MACE-MPA-0 (machine-learned potential) run on Ge₂Sc₂Te₅ in Cm finished: heat of formation = -0.7 eV/atom
SCAN run on Sn3PtS8 in P-3m1 finished: orientationally averaged effective hole mass (harmonic average) = 1.758 mₑ
PET-OMAD-S (machine-learned potential) run on YScAl₂N₄ in Pmm2, under uniaxial strain of -3% in the [100] direction finished: volume per atom = 10 Å³/atom
optB88-vdW run on ordered MoS₁.₅Te₀.₅ in Imm2 (remark: doubtful: it includes the strain energy of another functional's geometry) finished: heat of formation = -0.8 eV/atom
Stillinger-Weber (force field) run on ordered HgS₀.₈Te₀.₂ in I-4m2 finished: min. optical phonon freq. at Γ (imag. as negative) = 36.94 cm⁻¹
DFT-r2SCAN run on Al₂NP in P-4m2 finished: elastic tensor component C13 = 103.5 GPa, elastic tensor component C33 = 158.3 GPa, elastic tensor component C44 = 86.20 GPa, Poisson's ratio (Voigt–Reuss–Hill average) = 0.270, empirical Vickers hardness estimate = 10.89 GPa, isotropic aggregate VP = 9.041 km/s
DFT-PBEsol run on LaRh₂Ge₂ in I4/mmm, cell parameters taken from LaNi₂Ge₂ finished: ⟨dNN⟩ = 2.568 Å, average of the 4 shortest interatomic distances from the Rh site = 2.415 Å
MACE-MPA-0 (machine-learned potential) run on Cs₂AgInF₆ in Fm-3m, cell parameters taken from Cs₂NaInF₆ finished: K0 = 55 GPa
PET-MAD-S 1.6 (machine-learned potential) run on LiSbTa₂N₄ in I-4m2 finished: min. optical phonon freq. at Γ (imag. as negative) = 100.9 cm⁻¹
DFT-PBE run on ordered Sn₀.₅Si₀.₅O₂ in C222₁, cell parameters taken from GeSiO₄ finished: ⟨dNN⟩ = 1.699 Å, average of the 4 shortest interatomic distances from the Sn site = 1.952 Å
DFT-PBEsol run on GeC7 in P-43m, +0.5% biaxial strain in the (001) plane finished: orientationally averaged effective hole mass (harmonic average) = 0.343 mₑ, strain-induced change in total energy = 0.816 meV/atom, mean in-plane stress σ∥ (positive = tensile) = 3.842 GPa
DFT-PBEsol run on SrZn₂Sb₂ in P-3m1, +3% strain along [11-20], no Poisson relaxation finished: strain-induced change in total energy = 6.295 meV/atom, uniaxial tensile stress (negative in compression) = 2.591 GPa
PET-MAD-S 1.6 (machine-learned potential) run on MoGeSi in Cmmm, +2.4% uniaxial strain along [001], other dimensions held finished: strain-induced change in total energy = 9.965 meV/atom, uniaxial tensile stress (negative in compression) = 9.439 GPa
DFT-PBEsol run on Li₂HgSiTe₄ in I-42m finished: heat of formation = -0.4 eV/atom
EAM (force field) run on CoPd₂Ni in P4/mmm, ε_biax = +3% in the (110) plane, all other strains zero finished: strain-induced change in total energy = 27.24 meV/atom, mean in-plane stress σ∥ (positive = tensile) = 10.47 GPa
DFT-PBEsol run on Sc₄Al₃N₇ in R-3m, R-3m configuration, 29% heteroatomic pairs finished: volume per atom = 10 Å³/atom